Calculations on a (10-1)-oriented CdI surface in No. 12 with r2SCAN+D4 yield a surface energy of 0.2 J m⁻².
With r²SCAN, we obtain for BaCdZnO3 in Pmmn a ρ_calc of 6.86 g/cc and an atomization energy per atom of 4.08 eV per atom.
Calculations on AcGaSi in No. 198 with r²SCAN yield a cell volume per atom of 25 Å^3/atom.
With GGA-PBE, we obtain for LuSi in No. 141 a cell volume per atom of 20 Å^3/atom.